First-principles data

With rev-vdW-DF2, we obtain for the surface reaction N$_{2}$(ad) → 2 N(ad) on Mo(110) with coadsorbed CN (5.3 nm⁻²) (supercell area of 1.12 nm²) (remark: the layer rearranges into a higher form than its reference, and a lower one may exist) a N-N distance in the transition state (breaking bond) of 1.81 Å, a magnitude of the transition state's imaginary frequency (rigid slab) of 552 cm-1, a net Bader charge on the adsorbate in the transition state of -1.71 e and a zero-point correction to the forward barrier of -0.04 eV. With harmonic transition-state theory on RPBE//rev-vdW-DF2, we obtain for the reaction SiCl3CH3* → SiCl2CH3* + Cl* on Si-terminated C49-TiSi2(021) (axes a < c < b) (remark: the reactant is unbound in this method, so this means little) a log10 of the forward rate constant in s⁻¹ (200 °C) of -1.7, a log10 of the forward rate constant in s⁻¹ (300 °C) of 0.7 and a log10 of the forward rate constant in s⁻¹ (400 °C) of 2.4. With r2SCAN+rVV10 with HSE06 band edges, we obtain for Cu on In's site in zinc-blende InSb (F-43m) (in the growth that favours it most, with chemical potentials relative to the elements of 0 eV for Cu and -0.41 eV for In) (remark: an unsure finite-size correction; not checked against measurements) a formation energy with Fermi level at valence band top (charge -1) of 1.52 eV, a formation energy with Fermi level at valence band top (charge -2) of 1.77 eV and a formation energy with Fermi level in mid gap of 1.34 eV. Calculations on one NO molecule in hydrogenated amorphous silicon nitride (a-SiN:H, 20 at.% H, Si$_{44}$N$_{62}$H$_{26}$ supercell) with PBE0-D3(BJ) on r2SCAN+rVV10 geometries (remark: not checked against measurements; the glass is a bond-switching model; the search can miss sites where the gas takes an electron or reacts; for the intact gas, which may also react with the glass; in some cells the gas is partly an ion, which semilocal DFT favours, or the gas reacts beyond the saddle, or some of the gas's spin passes to the glass, or a lower site may be missing) yield a barrier to diffusion (highest point of the easiest path through the glass, relative to the lowest site, median over 5 cells) of 1.69 eV. With RPBE//rev-vdW-DF2, we obtain for an adlayer of N(CH3)2 on Si-terminated PtSi(011) (axes b < a < c) (1.58 nm² cell) (remark: not checked against measurements; the surface itself rearranges) a mean formation energy per adsorbate (5.7 per nm², against CH4(g), NH3(g) and H2(g)) of 2.30 eV. With HSE06 + Boltzmann transport with a constant relaxation time, we obtain for B3 Co1 Mo3 (Cmcm, orthorhombic) (r2SCAN-optimized geometry with lattice parameters a < b < c) (remark: the same calculation in r2SCAN missed its lab check on Hall coefficients for a constant mean free path; a component's sign depends on the scattering that is assumed) an ordinary weak-field Hall coefficient at 295 K (negative if electron-like) (field along a) of 6.94 ×10⁻¹⁰ m³/C, an ordinary weak-field Hall coefficient at 295 K (negative if electron-like) (field along b) of -1.48 ×10⁻¹⁰ m³/C, an ordinary weak-field Hall coefficient at 295 K (negative if electron-like) (field along c) of -7.28 ×10⁻¹⁰ m³/C and an ordinary weak-field Hall coefficient at 295 K (negative if electron-like) (averaged over directions) of -0.606 ×10⁻¹⁰ m³/C. Calculations on the jump of one host Pt atom into a neighboring Pt vacancy in Pt2Si (I4/mmm) (2.98 Å jump with fractional vector 0, 0, -0.5) with GGA-PBEsol (remark: not checked against measurements; the jump passes through an intermediate minimum) yield an energy barrier of 1.82 eV. Calculations on the dissociation of adsorbed MoO$_{2}$Cl$_{2}$ into adsorbed MoOCl$_{2}$ and O on H-covered, Si-terminated tetragonal MoSi$_{2}$(112) (7.3 H nm⁻²) (supercell area of 1.24 nm²) with RPBE//rev-vdW-DF2 (remark: the surface itself rearranges; the layer rearranges into a higher form than its reference, and a lower one may exist) yield an energy of the transition state relative to the gas-phase reactant of -0.32 eV. With HSE06 hybrid DFT, we obtain for a substitutional nitrogen impurity (N_O) in an amorphous oxide of In and Zn in the atomic ratio 2:1 (average over sites) (remark: a learned potential made the glass; not checked against measurements, and a related check on crystals missed; the sites that gave a value needn't be typical) a reaction energy of filling the O vacancy (negative if favourable) (from ½N2, charge 0 when empty and -1 when filled, Fermi level at the conduction band minimum) of 1.32 eV. With ωB97M-V//ωB97X-D3(BJ), we obtain for the gas-phase electron–FeCl$_{2}$(CO)$_{2}$ collision process yielding the FeCl(CO)$_{2}$⁺ fragment ion, a neutral Cl atom and 2 free electrons (remark: not checked against measurements) a thermochemical threshold energy at 0 K of 11.17 eV. With r2SCAN+rVV10, we obtain for initially adsorbate-free monoclinic ZrO$_{2}$($\bar{1}$11) after uptake of 6.8 HF per nm² (1.33 nm² supercell) (remark: a rebuilt layer, which a real surface needn't reach) a highest occupied level of the slab (relative to vacuum) of -7.43 eV and a lowest unoccupied level of the slab (relative to vacuum) of -3.36 eV. Calculations on one Mn atom filling a monovacancy 1.2 Å beneath the Cu(110) surface with rev-vdW-DF2 yield a height of Mn above the clean surface's top atoms of -1.12 Å, a displacement of Mn from the lattice site of 0.04 Å, a distance from Mn to the nearest Cu of 2.52 Å, a Bader charge of Mn of 0.54 e, a change in the slab's magnetic moment of 4.0 μB and a largest displacement of a host atom of 0.05 Å. With HSE06 on r2SCAN geometries, we obtain for Cu$_\text{i}$ diffusion in C1 Nb1 (Fm$\bar{3}$m, cubic) (remark: not checked against measurements; a hybrid on so coarse a k-mesh is unreliable in a metal) a migration barrier (in all three dimensions) of 2.34 eV. With PBE0-D3(BJ)/SMD//B3LYP-D4, we obtain for the aqueous cleavage of the Si-O bond of Si(OH)3-OCH3 (a cluster model of deposited SiO2) by HF with H3O⁺ (3 extra explicit H2O, [preassociated etchant] = 1 M, associative mechanism) (remark: this method missed its lab check) a Gibbs energy of the reactant complex relative to the separated reactants (25 °C) of 17.8 kJ/mol, a Gibbs energy of the first transition state relative to the separated reactants (Si-F forms and 3 H transfers, 25 °C) of 59.2 kJ/mol, a Gibbs energy of the intermediate relative to the separated reactants (adduct, 25 °C) of 15.6 kJ/mol, a Gibbs energy of the second transition state relative to the separated reactants (Si-O breaks, 25 °C) of 21.6 kJ/mol and a Gibbs energy of the product complex relative to the separated reactants (25 °C) of -15.5 kJ/mol. Calculations on loss of one H atom from adsorbed Nb(CH$_{3}$)$_{2}$ to the surface, forming Nb(CH$_{2}$)(CH$_{3}$)* and H*, on Si-terminated NbSi$_{2}$(10$\bar{1}$2) with harmonic transition-state theory on r2SCAN+rVV10//rev-vdW-DF2 (remark: the same calculation in rev-vdW-DF2 missed its lab check on barriers; a bond is so stretched that an adsorbate may be little more than its pieces) yield a log10 of the forward rate constant in s⁻¹ (200 °C) of 4.1, a log10 of the forward rate constant in s⁻¹ (300 °C) of 5.6 and a log10 of the forward rate constant in s⁻¹ (400 °C) of 6.7. Calculations on the gas-phase reaction AlH3(CO) → AlH3 + CO with r2SCAN-D4//PBE0-D3(BJ) (remark: this method missed its lab check) yield a bond dissociation enthalpy at 298 K of 60.3 kJ/mol.